Simulation summary

Calculations on ZnIr2Zr [P4/mmm, #123] with HSE06 (remark: doubtful) yield a Fermi-surface average of vF of 5.630 10⁵ m/s.

Calculations on SnY2La [P4/mmm, #123] with TASK (remark: doubtful) yield a Fermi-surface average of vF of 3.148 10⁵ m/s.

With HISS+SOC, we obtain for 1T-silicon ditelluride [P-3m1, #164] (uniaxial [11-20] strain of +1%) a Fermi-surface average of vF of 4.741 10⁵ m/s.

Calculations on Au2Mn [I4/mmm, #139] with BLYP (remark: doubtful) yield a Fermi-surface average of vF of 7.252 10⁵ m/s.

With r²SCAN, we obtain for zirconium monosulfide [P4/nmm, #129] (biaxially strained by +1.6% in the (110) plane, cell otherwise fixed) (remark: doubtful) a Fermi-surface average of vF of 4.619 10⁵ m/s.

With PBEsol, we obtain for Hf2MnRh [P4/mmm] (+1.6% uniaxial strain along [110], other dimensions held) (remark: doubtful) a Fermi-surface average of vF of 3.753 10⁵ m/s.

Calculations on indium [R-3m, #166] with PBEsol (remark: doubtful) yield a Fermi-surface average of vF of 11.30 10⁵ m/s.

With PBEsol, we obtain for ZrInZn2 [P4/mmm] (remark: doubtful) a Fermi-surface average of vF of 6.094 10⁵ m/s.

Calculations on Ga2AgZr [P4/mmm, #123] with PBEsol (remark: doubtful) yield a Fermi-surface average of vF of 6.311 10⁵ m/s.

Calculations on PbSnIn2 [I-4m2, #119] (+2% [010] uniaxial strain, lateral dimensions fixed) with r²SCAN+rVV10 (remark: doubtful) yield a Fermi-surface average of vF of 10.06 10⁵ m/s.

With LDA (VWN)+SOC, we obtain for CaCu2Sn [R-3m] (remark: doubtful) a Fermi-surface average of vF of 7.909 10⁵ m/s.

Calculations on SnAuSb [F-43m, #216] with MS-B86bl yield a Fermi-surface average of vF of 6.777 10⁵ m/s.

Calculations on PtPdSb2 [P-3m1, #164] with vdW-DF2 (remark: doubtful) yield a Fermi-surface average of vF of 6.936 10⁵ m/s.

With TM, we obtain for SnAuSb2 [Cmmm, #65] (at a pressure of 2 GPa) a Fermi-surface average of vF of 9.503 10⁵ m/s.

Calculations on CuScMg2 [P4mm, #99] with r²SCAN+SOC (remark: doubtful) yield a Fermi-surface average of vF of 6.186 10⁵ m/s.

When unstrained V (Im-3m) is measured, the plasma energy is 4.92 eV (from infrared Drude fit, optical), the plasma energy is 5.2 eV and the plasma energy is 5.29 eV (from infrared Drude fit, optical). Calculations on bcc vanadium (uniaxial [111] strain of -0.75%) with PBEsol yield a Fermi-surface average of vF of 4.073 10⁵ m/s, a Drude ħω_p (rms average over x, y and z) of 8.430 eV, an ab-plane unscreened plasma frequency of 8.431 eV, an intraband plasma energy for polarisation parallel to the c axis of 8.428 eV, a direction-averaged ρλ of 3.381 10⁻¹⁶ Ω m² and a ρλ figure of merit for basal-plane transport of 3.374 10⁻¹⁶ Ω m².